PBEsol on HSE06 geometries gives a Mg dopant on an Al site next to a Ca dopant on an Al site (Mg_Al–Ca_Al) in aluminium nitride (AlN) (charge -1, spin 1/2, about Cs symmetry, nucleus: Al with 4 N at 1.86 to 1.89 Å, 1.86 Å from the atom with the most spin, mean of 2 alike) a ²⁷Al nuclear quadrupole coupling constant (NQCC) of -3.77 MHz and a Voronoi spin population of the atom of 0.000 electrons.